Computed values

A surface Zn atom (bonded to 4 O; 1.3 Å below the adsorbate-free surface's top heavy atom; Zn-O 1.96 to 2.02 Å; one of 2 alike) beside the adsorbed product of the step O-H* + O-GaMe2* → (O)2GaMe* + CH4 (earlier: GaMe3 binds at O-H and loses Me as CH4) on (0001) face of wurtzite-structure ZnO after hydroxylation, carrying 5.6 OH bridges per nm² (surface coverage 0.92 nm⁻²) was studied in r²SCAN ΔSCF on r²SCAN+rVV10 geometries (remark: its lab check passed, but had no case like this; the slab has an unscreened polarization field; the slab's own field lowers the top's lines by roughly 0.2 eV against the substrate's; its calibration, in a metal, may not carry over; the product may have lower forms), where its core-level Zn 2p3/2 binding energy (from the vacuum level of the adsorbate-free surface, calibrated to one measured line) equals 1023.94 eV. Within HSE06 ΔSCF on r²SCAN+rVV10 geometries, a surface Zn atom (bonded to 3 O, and to O of the adsorbate; 0.8 Å below the adsorbate-free surface's top heavy atom) beside the adsorbed product of the step O-Sn(OMe)3* + H2O → O-Sn(OH)(OMe)2* + MeOH (earlier: Sn(OMe)4 monomer binds at O-H and loses OMe as MeOH) on amorphous InGaZnO4 with a surface OH density of 6.9 nm⁻² (surface coverage 0.86 nm⁻²) (remark: its lab check passed, but had no case like this; one small patch, and a learned potential made the glass; the surface is metastable, as it has a lower form; its calibration, in a metal, may not carry over; the product may have lower forms) is found to have a core-level Zn 2p3/2 binding energy (from the vacuum level of the adsorbate-free surface, calibrated to one measured line) of 1026.54 eV.